S<sub>4</sub>I<sub>2</sub>O<sub>15</sub> (P1) by r2SCAN+rVV10 => nearest neighbours (S–O) 1.42 Å, nearest neighbours (I–O) 1.96 Å
SrMgB<sub>2</sub>O<sub>5</sub> (P2<sub>1</sub>/c), Al substitutional on Mg (AlMg), in the growth regime where the defect forms most readily by r2SCAN with HSE06 band edges => formation energy with Fermi level at valence band top (charge +1) -3.52 eV, formation energy with Fermi level at valence band top (charge 0) 2.27 eV, formation energy with Fermi level at valence band top (charge -1) 7.26 eV
Pb<sub>0.857</sub>Cd<sub>0.143</sub>Te (Fm-3m), configurationally random alloy by r2SCAN+rVV10 => volume 33.2 Å³/atom
Bi<sub>4</sub>CoAl<sub>7</sub>O<sub>18</sub> (P2), (100)-oriented surface, outermost layer Bi, subsurface AlO<sub>2</sub>, from the bulk band edges by r2SCAN+U => electron affinity 2.21 eV